Crystal; Space group; Case; Functional; Magnetization M [Bohr magnetons per atom]
monoclinic FeOCl; #13; uniaxial [100] strain of -1.5%; PBE; 0.0